| Compound | Space group | System | Functional | (0001) out-of-plane strain [%] |
|---|---|---|---|---|
| 4H-carborundum | - | under biaxial strain of -0.75% in the (0001) plane | GGA-PBE | 0.144 |
| PtCuSn2 | P-3m1 | under biaxial strain of -0.8% in the (0001) plane | GGA-PBEsol | 0.753 |
| LiFe6Ge4 | R-3m | under biaxial strain of +0.75% in the (0001) plane | GGA-PBEsol | -0.452 |
| PbCd2SSe2 | P-3m1 | under biaxial strain of +1.2% in the (0001) plane | GGA-PBE | -1.139 |
| CoAg3 | P-6m2 | under biaxial strain of +2% in the (0001) plane | GGA-PBE | -1.801 |
| tungsten monocarbide | P63mc | under biaxial strain of +1% in the (0001) plane | r²SCAN | -1.261 |
| Co3NiSi8 | R-3m | under biaxial strain of -2% in the (0001) plane | GGA-PBEsol | 1.613 |
| Bi3Te2S | P-3m1 | under biaxial strain of -1.6% in the (0001) plane | PBE+D3(BJ) | 1.918 |
| ordered Hg0.5Zn0.5Se | P3m1 | under biaxial strain of -0.5% in the (0001) plane | r²SCAN | 0.366 |
| Cd2TiSnO6 | R3 | under biaxial strain of -2% in the (0001) plane | GGA-PBEsol | 2.249 |
| nevskite (bismuth monoselenide) | P-3m1 | under biaxial strain of -3% in the (0001) plane | PBE+D3(BJ) | 3.757 |
| La2ScAlO6 | R-3 | under biaxial strain of -2% in the (0001) plane | GGA-PBEsol | 1.524 |
| hexagonal GST225 | P-3m1 | under biaxial strain of -3% in the (0001) plane | rev-vdW-DF2 | 2.925 |
| CuPt-ordered InGaP2 | R3m | -1.5% biaxial strain in the (0001) plane | GGA-PBEsol | 0.800 |
| trinickel nitride | P6322 | under biaxial strain of -1% in the (0001) plane | GGA-PBE | 1.145 |
| O3-type sodium thiochromite | - | under biaxial strain of -3% in the (0001) plane | GGA-PBEsol | 2.383 |
| ordered W0.5Mo0.5N | P3m1 | under biaxial strain of -2% in the (0001) plane | GGA-PBE | 1.203 |
| α-sodium aluminum dioxide | - | under biaxial strain of +2.4% in the (0001) plane | GGA-PBE | -0.726 |
| ordered Mg0.5Zn0.5Ga0.5Al1.5O4 | R3m | under biaxial strain of +0.8% in the (0001) plane | GGA-PBEsol | -0.451 |
| MgZnO2 | P3m1 | +3% biaxial strain in the (0001) plane | DFT-LDA | -4.767 |
| ordered HgS0.6Se0.4 | R3m | under biaxial strain of +2% in the (0001) plane | GGA-PBEsol | -1.774 |
| GaAlO3 | R3c | -0.8% biaxial strain in the (0001) plane | GGA-PBE | 0.475 |
| ordered SnS1.5Te0.5 | P3m1 | under biaxial strain of -2.4% in the (0001) plane | PBE+D3(BJ) | 2.213 |
| NbWSe3Te | P3m1 | +0.75% biaxial strain in the (0001) plane | PBE+D3(BJ) | -0.326 |